bare Cu(111) surface, reaction Hf(NMe2)4 → C8H23HfN4* + H* (by C-H scission; Hf(NMe2)4 = tetrakis(dimethylamido)hafnium) at a full inhibitor layer of hexafluoroacetylacetone (enol) (bound by Hhfac → C5HO2F6* + ½ H2; 2.7 per nm²), in-plane cell area 1.48 nm² | r²SCAN+rVV10 (remark: the inhibitors move aside, over an unknown barrier) | TS bond length of the reacting C–H pair: 1.69 angstrom | TS bond length of the reacting H–Cu pair: 1.76 angstrom | TS bond length of the reacting C–Cu pair: 2.94 angstrom
bare Ru(0001), reaction Ru(EtCp)(dmpd) → C14H19Ru* + H* (by C-H scission; Ru(EtCp)(dmpd) = (2,4-dimethylpentadienyl)(ethylcyclopentadienyl)ruthenium) at a full inhibitor layer of aniline (bound by aniline → C6H6N* + ½ H2; 1.9 per nm²), less one molecule per cell,, 1.57 nm² cell | r²SCAN+rVV10 | TS bond length of the reacting C–H pair: 1.49 angstrom | TS bond length of the reacting H–Ru pair: 1.66 angstrom | TS bond length of the reacting C–Ru pair: 2.07 angstrom
bare W(110) surface, reaction HfCp(NMe2)3 → C11H22HfN3* + H* (by C-H scission; HfCp(NMe2)3 = (cyclopentadienyl)tris(dimethylamido)hafnium) at a full inhibitor layer of trimethoxy(phenyl)silane (bound by SiPh(OMe)3 → SiC9H13O3* + ½ H2; 1.3 per nm²), in-plane cell area 1.48 nm² | r²SCAN+rVV10 | TS bond length of the reacting C–H pair: 1.64 angstrom | TS bond length of the reacting H–W pair: 1.82 angstrom | TS bond length of the reacting C–W pair: 2.53 angstrom
bare Mo(110) surface, reaction Ru(tmm)(CO)3 → C7H5O3Ru* + H* (by C-H scission; Ru(tmm)(CO)3 = tricarbonyl(trimethylenemethane)ruthenium) at a full inhibitor layer of trimethoxy(propyl)silane (bound by Si(nPr)(OMe)3 → SiC5H13O2* + CH2O* + ½ H2; 2.0 per nm²), in-plane cell area 1.54 nm² | r²SCAN+rVV10 (remark: an unconfirmed saddle) | TS bond length of the reacting C–H pair: 1.56 angstrom | TS bond length of the reacting H–Mo pair: 1.73 angstrom | TS bond length of the reacting C–Mo pair: 2.23 angstrom
clean TiN(100), reaction Ru(EtCp)2 → C14H17Ru* + H* (by C-H scission, on the surface's metal atoms; Ru(EtCp)2 = bis(ethylcyclopentadienyl)ruthenium) at a full inhibitor layer of 1,3-dimethylimidazol-2-ylidene (bound by IMe → C5H7N2* + ½ H2; 3.4 per nm²), less one molecule per cell,, in-plane cell area 1.78 nm² | r²SCAN+rVV10 (remark: an unconfirmed saddle) | TS bond length of the reacting C–H pair: 1.49 angstrom | TS bond length of the reacting H–Ti pair: 2.50 angstrom | TS bond length of the reacting C–Ti pair: 2.48 angstrom
bare Co(0001) surface, reaction Hf(NMe2)4 → C8H23HfN4* + H* (by C-H scission; Hf(NMe2)4 = tetrakis(dimethylamido)hafnium) at a full inhibitor layer of acetylacetone (enol) (bound by Hacac → C5H7O2* + ½ H2; 2.7 per nm²), less one molecule per cell,, in-plane cell area 1.47 nm² | r²SCAN+rVV10 | TS bond length of the reacting C–H pair: 1.68 angstrom | TS bond length of the reacting H–Co pair: 1.61 angstrom | TS bond length of the reacting C–Co pair: 2.31 angstrom